Simulation summary

Ag2Au4Cu3 (space group #12); r²SCAN; Ag-site V_zz 2.66 ×10²¹ V/m²; quadrupole asymmetry parameter for silver 0.81
Ir4NiW5 (space group #123); r²SCAN; ω_p 6.11 eV; rms electron group velocity at E_F 6.25 ×10⁵ m/s; ρ·λ 9.26 ×10⁻¹⁶ Ω m²; smallest principal plasma frequency 4.20 eV; highest plasma frequency ω_p in any direction 6.86 eV; electrical resistivity times electron mean free path (ρ·λ) for transport along the best axis 7.37 ×10⁻¹⁶ Ω m²
B12H12IK3 (space group #166); r2SCAN with spin–orbit coupling; energy separation of the spin-split valence bands 0.00 meV; α (VB spin splitting) 0.00 eV Å; conduction-band spin splitting 0.00 meV; conduction-band spin-splitting coefficient α 0.00 eV Å
Al3Ni4V (space group #123); r²SCAN; avg. Bader vol. (V) 9.5 Å^3; avg. Bader vol. (Ni) 16.6 Å^3; avg. Bader vol. (Al) 6.3 Å^3
Al3Nb12Pt (space group #47); r²SCAN; N_4d(E_F) of Nb in states/(eV·Nb atom) 1.22; N_5d(E_F) of Pt in states/(eV·Pt atom) 0.31; N_3p(E_F) of Al in states/(eV·Al atom) 0.32
Ga2Ni5Pd (space group #55); r²SCAN; mean Bader effective charge Q_B of Ni -0.10 e; mean Bader effective charge Q_B of Pd -0.54 e; mean Bader effective charge Q_B of Ga 0.51 e
Ba2Pd2Sn (space group #71); r²SCAN; density of states at the Fermi level with spin-orbit coupling 0.56 per eV per atom
B2EuO6Ra2 (space group #12); r²SCAN; magnitude of m_s(Eu) with SOC 6.66 Bohr magnetons; total spin moment (SOC included) 6.96 μB per formula unit
La3Pt2RuSn3 (space group #189), Sn-119 Mossbauer data; r²SCAN; chemical isomer shift of tin relative to SnO2 or CaSnO3 1.79 mm/s; Sn Mössbauer ΔE_Q 1.21 mm/s; Sn-site V_zz -14.5 ×10²¹ V/m²; quadrupole asymmetry parameter for tin 0.23
CuGe2La3 (space group #62); r²SCAN; shortest Cu–Ge bond length 2.57 angstrom; shortest La–Cu bond length 3.06 angstrom; shortest La–Ge bond length 3.16 angstrom
CrMoO4 (space group #109); r2SCAN+U; C11 457 GPa; C12 46.9 GPa; C13 159 GPa; C33 400 GPa; C44 126 GPa; C66 52.4 GPa
titanium(III) chloride (space group #2); r2SCAN+U+rVV10; C44 6.4 GPa; C55 5.6 GPa; C66 18.4 GPa; C14 0.0 GPa; C15 1.4 GPa; C16 0.0 GPa
Eu2LaO6Ta (space group #12); r²SCAN; hole effective mass along the c axis 45 m_0
B2Pd6Sn (space group #12); r²SCAN; mean interband ε″ (800–2500 nm) 21
AsCa2Pt4Si3 (space group #115); r²SCAN; resistivity–mean free path product along the worst axis 62.7 ×10⁻¹⁶ Ω m²
Bi4Te7V (space group #164); r2SCAN+rVV10; magnetic moment per atom 0.25 μB per atom